{"formula": "magnesium oxide", "case": "technetium substituting for magnesium, net spin 3 μB at charge +2 and 2 μB at charge +1", "xc": "DD-r2SCAN", "remark": "such values missed their lab check", "E_rel (q = +2, from the q = +1 geometry) [eV]": 1.25, "Huang–Rhys factor on the q = +2 potential energy surface, starting from the q = +1 structure": 15, "ħΩ (charge +2, +2/+1 configuration coordinate) [meV]": 80, "E_rel (q = +1, from the q = +2 geometry) [eV]": 1.26, "Huang–Rhys factor on the q = +1 potential energy surface, starting from the q = +2 structure": 16, "ħΩ (charge +1, +2/+1 configuration coordinate) [meV]": 78}
{"formula": "aluminum arsenide", "case": "aluminum on the arsenic site, net spin 0 μB at charge +4 and 1 μB at charge +3", "xc": "DFT (r2SCAN)", "remark": "one charge is never the lowest (negative U); one charge would lose its carrier to a band; such values missed their lab check", "E_rel (q = +4, from the q = +3 geometry) [eV]": 0.44, "Huang–Rhys factor on the q = +4 potential energy surface, starting from the q = +3 structure": 21, "ħΩ (charge +4, +4/+3 configuration coordinate) [meV]": 19, "E_rel (q = +3, from the q = +4 geometry) [eV]": 0.42, "Huang–Rhys factor on the q = +3 potential energy surface, starting from the q = +4 structure": 24, "ħΩ (charge +3, +4/+3 configuration coordinate) [meV]": 17}
{"formula": "silicon", "case": "fluorine-oxygen pair (F_i–O_i), net spin 0 μB at charge +1 and 1 μB at charge 0", "xc": "HISS", "remark": "one charge is never the lowest (negative U); from an extrapolated curve; such values missed their lab check", "E_rel (q = 0, from the q = +1 geometry) [eV]": 0.32, "Huang–Rhys factor on the q = 0 potential energy surface, starting from the q = +1 structure": 15}
{"formula": "aluminum nitride", "case": "iridium substituting for aluminum, net spin 2 μB at charge 0 and 3 μB at charge -1", "xc": "HISS", "remark": "such values missed their lab check", "E_rel (q = 0, from the q = -1 geometry) [eV]": 0.98, "Huang–Rhys factor on the q = 0 potential energy surface, starting from the q = -1 structure": 43, "ħΩ (charge 0, 0/-1 configuration coordinate) [meV]": 19, "E_rel (q = -1, from the q = 0 geometry) [eV]": 1.11, "Huang–Rhys factor on the q = -1 potential energy surface, starting from the q = 0 structure": 46, "ħΩ (charge -1, 0/-1 configuration coordinate) [meV]": 21}
{"formula": "disilicon dinitride oxide", "sg": "Cmc2_1", "case": "titanium substituting for silicon, net spin 1 μB at charge -1 and 2 μB at charge -2", "xc": "HISS", "remark": "one charge is never the lowest (negative U); such values missed their lab check", "E_rel (q = -1, from the q = -2 geometry) [eV]": 1.00, "Huang–Rhys factor on the q = -1 potential energy surface, starting from the q = -2 structure": 17, "ħΩ (charge -1, -1/-2 configuration coordinate) [meV]": 48, "E_rel (q = -2, from the q = -1 geometry) [eV]": 0.93, "Huang–Rhys factor on the q = -2 potential energy surface, starting from the q = -1 structure": 17, "ħΩ (charge -2, -1/-2 configuration coordinate) [meV]": 44}
{"formula": "ordered Hf0.5Zr0.5O2", "sg": "Pc", "case": "titanium substituting for hafnium, net spin 2 μB at charge +2 and 1 μB at charge +1", "xc": "hybrid DFT (HSE06)", "remark": "the same atoms are lower as another defect; from an extrapolated curve; such values missed their lab check", "E_rel (q = +2, from the q = +1 geometry) [eV]": 1.14, "Huang–Rhys factor on the q = +2 potential energy surface, starting from the q = +1 structure": 30}
{"formula": "A-lanthana", "case": "germanium substituting for lanthanum, net spin 0 μB at charge -1 and 1 μB at charge -2", "xc": "DD-r2SCAN", "remark": "one charge is never the lowest (negative U); such values missed their lab check", "E_rel (q = -1, from the q = -2 geometry) [eV]": 2.09}
{"formula": "β-Si3N4", "sg": "P63/m", "case": "C on Si's site next to C on Si's site, net spin 1 μB at charge -1 and 0 μB at charge -2, in a metastable form at charge -1", "xc": "hybrid DFT (HSE06)", "remark": "one charge is never the lowest (negative U); such values missed their lab check", "E_rel (q = -1, from the q = -2 geometry) [eV]": 0.68, "Huang–Rhys factor on the q = -1 potential energy surface, starting from the q = -2 structure": 8.3, "ħΩ (charge -1, -1/-2 configuration coordinate) [meV]": 71, "E_rel (q = -2, from the q = -1 geometry) [eV]": 0.90, "Huang–Rhys factor on the q = -2 potential energy surface, starting from the q = -1 structure": 10, "ħΩ (charge -2, -1/-2 configuration coordinate) [meV]": 78}
{"formula": "gallium nitride", "case": "lithium-magnesium pair (Li_Ga–Mg_Ga), net spin 2 μB at charge -1 and 1 μB at charge -2", "xc": "hybrid DFT (HSE06)", "remark": "the pair isn't bound at some charges; from an extrapolated curve; such values missed their lab check", "E_rel (q = -1, from the q = -2 geometry) [eV]": 0.56, "Huang–Rhys factor on the q = -1 potential energy surface, starting from the q = -2 structure": 13}
{"formula": "monoclinic gallium(III) oxide", "case": "selenium substituting for oxygen, on the O site with 3 Ga neighbours at a mean 1.91 Å, net spin 0 μB at charge +2 and 1 μB at charge +1", "xc": "hybrid DFT (HSE06)", "remark": "a lower electronic state was found; one charge is never the lowest (negative U); from an extrapolated curve; such values missed their lab check", "E_rel (q = +1, from the q = +2 geometry) [eV]": 2.24}
{"formula": "hafnia", "sg": "Pca2_1", "case": "nitrogen substituting for oxygen, on the O site with 3 Hf neighbours at a mean 2.10 Å, net spin 1 μB at charge +4 and 0 μB at charge +3", "xc": "DFT (r2SCAN)", "remark": "it has rearranged away from the named sites; one charge is never the lowest (negative U); from an extrapolated curve; such values missed their lab check", "E_rel (q = +4, from the q = +3 geometry) [eV]": 1.07, "Huang–Rhys factor on the q = +4 potential energy surface, starting from the q = +3 structure": 28}
{"formula": "c-boron nitride", "case": "boron on the nitrogen site, net spin 0 μB at charge +2 and 1 μB at charge +1", "xc": "DFT (r2SCAN)", "remark": "the spin is unsure; one charge would lose its carrier to a band; such values missed their lab check", "E_rel (q = +2, from the q = +1 geometry) [eV]": 0.52, "Huang–Rhys factor on the q = +2 potential energy surface, starting from the q = +1 structure": 5.8, "ħΩ (charge +2, +2/+1 configuration coordinate) [meV]": 75, "E_rel (q = +1, from the q = +2 geometry) [eV]": 0.71, "Huang–Rhys factor on the q = +1 potential energy surface, starting from the q = +2 structure": 6.2, "ħΩ (charge +1, +2/+1 configuration coordinate) [meV]": 106}
{"formula": "germanium", "case": "bismuth-carbon pair (Bi_Ge–C_Ge), net spin 1 μB at charge 0 and 0 μB at charge -1", "xc": "DD-r2SCAN", "remark": "from an extrapolated curve; such values missed their lab check", "E_rel (q = -1, from the q = 0 geometry) [eV]": 0.08, "Huang–Rhys factor on the q = -1 potential energy surface, starting from the q = 0 structure": 5.2}
{"formula": "cassiterite (tin dioxide)", "case": "calcium substituting for tin, net spin 3 μB at charge +1 and 2 μB at charge 0", "xc": "HISS", "remark": "the spin is unsure; such values missed their lab check", "E_rel (q = +1, from the q = 0 geometry) [eV]": 1.30, "Huang–Rhys factor on the q = +1 potential energy surface, starting from the q = 0 structure": 39, "ħΩ (charge +1, +1/0 configuration coordinate) [meV]": 29, "E_rel (q = 0, from the q = +1 geometry) [eV]": 1.41, "Huang–Rhys factor on the q = 0 potential energy surface, starting from the q = +1 structure": 38, "ħΩ (charge 0, +1/0 configuration coordinate) [meV]": 33}
{"formula": "4H-silicon carbide", "sg": "P6_3mc", "case": "carbon-fluorine pair (C_Si–F_C), on the hexagonal site of Si and the quasi-cubic site of C, and after taking an electron on the hexagonal site of C and the hexagonal site of Si, net spin 1 μB at charge -2 and 0 μB at charge -3, in a metastable form at charge -3", "xc": "HISS", "remark": "one charge is never the lowest (negative U); such values missed their lab check", "E_rel (q = -2, from the q = -3 geometry) [eV]": 0.57, "Huang–Rhys factor on the q = -2 potential energy surface, starting from the q = -3 structure": 12, "ħΩ (charge -2, -2/-3 configuration coordinate) [meV]": 43, "E_rel (q = -3, from the q = -2 geometry) [eV]": 0.56, "Huang–Rhys factor on the q = -3 potential energy surface, starting from the q = -2 structure": 12, "ħΩ (charge -3, -2/-3 configuration coordinate) [meV]": 40}
{"formula": "α-Al2O3", "sg": "R-3c", "case": "Ni on Al's site, net spin 0 μB at charge +1 and 1 μB at charge 0", "xc": "HISS", "remark": "such values missed their lab check", "E_rel (q = +1, from the q = 0 geometry) [eV]": 1.25, "Huang–Rhys factor on the q = +1 potential energy surface, starting from the q = 0 structure": 16, "ħΩ (charge +1, +1/0 configuration coordinate) [meV]": 69, "E_rel (q = 0, from the q = +1 geometry) [eV]": 1.33, "Huang–Rhys factor on the q = 0 potential energy surface, starting from the q = +1 structure": 17, "ħΩ (charge 0, +1/0 configuration coordinate) [meV]": 69}
{"formula": "rutile titanium dioxide", "case": "technetium substituting for titanium, net spin 3 μB at charge 0 and 2 μB at charge -1", "xc": "hybrid DFT (HSE06)", "remark": "depends on the cell's size; such values missed their lab check", "E_rel (q = 0, from the q = -1 geometry) [eV]": 0.91, "Huang–Rhys factor on the q = 0 potential energy surface, starting from the q = -1 structure": 23, "ħΩ (charge 0, 0/-1 configuration coordinate) [meV]": 33, "ħΩ (charge -1, 0/-1 configuration coordinate) [meV]": 32}
{"formula": "carbon", "sg": "Fd-3m", "case": "substitutional gold dopant, net spin 2 μB at charge -1 and 1 μB at charge -2", "xc": "DFT (r2SCAN)", "remark": "such values missed their lab check", "E_rel (q = -1, from the q = -2 geometry) [eV]": 0.14, "Huang–Rhys factor on the q = -1 potential energy surface, starting from the q = -2 structure": 4.5, "ħΩ (charge -1, -1/-2 configuration coordinate) [meV]": 31, "E_rel (q = -2, from the q = -1 geometry) [eV]": 0.13, "Huang–Rhys factor on the q = -2 potential energy surface, starting from the q = -1 structure": 4.3, "ħΩ (charge -2, -1/-2 configuration coordinate) [meV]": 31}
{"formula": "monoclinic zirconium dioxide", "sg": "P2_1/c", "case": "manganese substituting for zirconium, net spin 4 μB at charge +1 and 3 μB at charge 0", "xc": "DFT (r2SCAN)", "remark": "the spin is unsure; from an extrapolated curve; such values missed their lab check", "E_rel (q = +1, from the q = 0 geometry) [eV]": 0.65, "Huang–Rhys factor on the q = +1 potential energy surface, starting from the q = 0 structure": 18}
{"formula": "zinc-blende ZnSe", "sg": "F-43m", "case": "Ge on Zn's site, net spin 0 μB at charge +2 and 1 μB at charge +1", "xc": "hybrid DFT (HSE06)", "remark": "such values missed their lab check", "E_rel (q = +2, from the q = +1 geometry) [eV]": 0.55, "Huang–Rhys factor on the q = +2 potential energy surface, starting from the q = +1 structure": 24, "ħΩ (charge +2, +2/+1 configuration coordinate) [meV]": 22, "E_rel (q = +1, from the q = +2 geometry) [eV]": 0.58, "Huang–Rhys factor on the q = +1 potential energy surface, starting from the q = +2 structure": 28, "ħΩ (charge +1, +2/+1 configuration coordinate) [meV]": 20}
{"formula": "cubic scandia", "sg": "Ia-3", "case": "hydrogen interstitial defect, net spin 0 μB at charge +1 and 1 μB at charge 0", "xc": "HISS", "remark": "one charge is never the lowest (negative U); such values missed their lab check", "E_rel (q = +1, from the q = 0 geometry) [eV]": 5.67}
{"formula": "rutile GeO2", "sg": "P42/mnm", "case": "Mo on Ge's site, net spin 2 μB at charge 0 and 3 μB at charge -1", "xc": "DD-r2SCAN", "remark": "such values missed their lab check", "E_rel (q = 0, from the q = -1 geometry) [eV]": 0.91, "Huang–Rhys factor on the q = 0 potential energy surface, starting from the q = -1 structure": 11, "ħΩ (charge 0, 0/-1 configuration coordinate) [meV]": 81, "E_rel (q = -1, from the q = 0 geometry) [eV]": 0.92, "Huang–Rhys factor on the q = -1 potential energy surface, starting from the q = 0 structure": 11, "ħΩ (charge -1, 0/-1 configuration coordinate) [meV]": 80}
{"formula": "zinc-blende Si0.5Ge0.5", "sg": "F-43m", "case": "copper interstitial defect, an ordered alloy, net spin 0 μB at charge +1 and 1 μB at charge 0", "xc": "DFT (r2SCAN)", "remark": "such values missed their lab check", "E_rel (q = +1, from the q = 0 geometry) [eV]": 0.02, "Huang–Rhys factor on the q = +1 potential energy surface, starting from the q = 0 structure": 0.60, "ħΩ (charge +1, +1/0 configuration coordinate) [meV]": 28, "E_rel (q = 0, from the q = +1 geometry) [eV]": 0.02, "Huang–Rhys factor on the q = 0 potential energy surface, starting from the q = +1 structure": 0.58, "ħΩ (charge 0, +1/0 configuration coordinate) [meV]": 28}
{"formula": "IGZO", "sg": "P2/m", "case": "lithium-lithium pair (Li_Zn–Li_Zn), with its cations ordered, net spin 0 μB at charge 0 and 1 μB at charge -1, in a metastable form at charge -1", "xc": "hybrid DFT (HSE06)", "remark": "from an extrapolated curve; such values missed their lab check", "E_rel (q = 0, from the q = -1 geometry) [eV]": 2.04, "E_rel (q = -1, from the q = 0 geometry) [eV]": 4.30}